Computed values

When W5Mo2 (0 0 1) [C2/m] (5.3 Å thick film) is calculated with GGA-PBE, the electronic density of states near the Fermi level (within about 0.2 eV) is 1.149 states/eV per atom.
We ran MACE-MPA-0 (machine-learned potential) on the point defect Si_i^× in FeB-type ZrSi (32-atom supercell, Si-rich conditions) and found that its formation energy is 3.50 eV.
We ran r²SCAN on vacancy-ordered double perovskite Cs2SnBr6 (1 1 1) (18.7 Å thick film) and found that its CBM depth below vacuum is 4.59 eV.
We ran WC on a (100) film of AgCuIn4 (about 10 Å thick, with Pd for the outermost In) and found that its vacuum work function is 4.57 eV.
When ThCr2Si2-type BaRh2As2 (1 0 1) (3.8 Å thick film) is calculated with r²SCAN, the surface energy σ is 1.00 J/m^2.
We ran GGA-PBEsol on Si substituting for Ge (6-fold site) in MgGeO3 [Cm] (1 in 6) and found that its lattice parameter along the a axis is 12.32 Å, its lattice parameter b is 2.945 Å, its unit-cell parameter c is 6.025 Å, its ⟨d_NN⟩ (dopant site, 6-fold coordination) is 1.854 Å and its relative variation of the volume per atom is -2.144 %.
We ran PBE+D3(BJ) on Hf2TaS2Se4 [Cm] and found that its ΔH_f is -1.25 eV per atom.
When ZrTiC2 [P4/mmm] is calculated with GGA-PBE, the electronic density of states near the Fermi level (within about 0.2 eV) is 0.157 states/eV per atom and the average electron speed at the Fermi level is 5.013 10⁵ m/s.
We ran LAK on ordered Cd0.5Zn0.5Al1.5Ga0.5O4 [R3m] (remark: doubtful: it includes the strain energy of another functional's geometry) and found that its ΔH_mix relative to CdZnGa4O8 (F-43m) and CdZnAl4O8 (F-43m) is 3.513 meV/atom.
When the point defect Si_P in hexagonal Na3P [P63/mmc] (1 in every 6 substituted) is calculated with HSE, the computed largest E_g near the Fermi energy is 0.369 eV, the computed energy gap between occupied and unoccupied states is 0.000 eV, the total magnetization of the cell is 1 μB and the highest spin magnetic moment among all atomic sites is 0.192 μB.
We ran GGA-PBE on ordered NiGe0.5Si0.5 (0 1 0) [Pmc21] (5.7 Å thick film) and found that its surface energy σ is 1.86 J/m^2.
We ran revPBE+D3(BJ) on Ge2SiC [Cm] and found that its electronic density of states near the Fermi level (within about 0.4 eV) is 0.212 states/eV per atom.
When Pd3Pt5Ge4Si4 [Cm] is calculated with GGA-PBE, the density is 10.99 g/cc, the avg. NN distance r_NN is 2.476 Å, the lattice parameter along the a axis is 11.62 Å, the lattice parameter b is 7.232 Å, the unit-cell parameter c is 8.429 Å and the lattice parameter β (conventional cell) is 133.6 deg.
When the point defect Cd_Zn^× (site 2 of 2) in ordered Zn0.75Cd0.25As2 [C222] (supercell size: 24 atoms) is calculated with r²SCAN, the computed largest E_g near the Fermi energy is 0.673 eV and the computed energy gap between occupied and unoccupied states is 0.673 eV.
We ran SCAN on the point defect V_Si^× in low cristobalite (SiO2) (24-atom supercell, Si-rich conditions) (remark: doubtful: it includes the strain energy of another functional's geometry) and found that its formation energy is 16.88 eV.
When TiS (11-20) [P-6m2] (6.4 Å thick film) is calculated with DFT-LDA, the vacuum work function is 3.96 eV.